Within PBEsol on HSE06 geometries, an O vacancy (charge -2; 1.8 Å into the monoclinic HfO2 from the interface; nearest its centre are Hf at 1.9 Å, Hf at 2.0 Å and Hf at 2.1 Å) in a stack of m-HfO2(001)/a-SiO2 heterostructure (remark: atoms' shifts narrowly missed their lab check; one small model of the interface) is found to have an initial-state Hf 4f binding-energy shift caused by the defect (one atom 3.5 Å from the defect's centre) of -0.51 eV, an initial-state O 1s binding-energy shift caused by the defect (one atom 3.6 Å from the defect's centre, the 3rd highest in value of 3 sorts there) of -1.36 eV, an initial-state O 1s binding-energy shift caused by the defect (one atom 3.6 Å from the defect's centre, the 2nd highest in value of 3 sorts there) of -0.65 eV, an initial-state O 1s binding-energy shift caused by the defect (one atom 3.6 Å from the defect's centre, the highest in value of 3 sorts there) of -0.40 eV and an initial-state Hf 4f binding-energy shift caused by the defect (one atom 3.7 Å from the defect's centre) of -1.00 eV.